First-principles data

crystal  case  functional  remark  metal polar displacement along the M–O chain axis [angstrom]
an NbOI2-type monolayer of TaOF2  relaxed from a polar start  r2SCAN  the same calculation in r2SCAN+rVV10 missed its lab check; it has no polar well  0.000